| Compound | Symmetry | Case | Method | Heat of solution of Mg [eV] | Heat of solution of Mg at saturation [eV] | Change of volume by one atom of Mg [Å³] |
|---|---|---|---|---|---|---|
| trigonal AlCo2Si2 | P-3m1, no. 164 | dilute Mg solute | r2SCAN meta-GGA | 1.01 | 1.21 | 3.1 |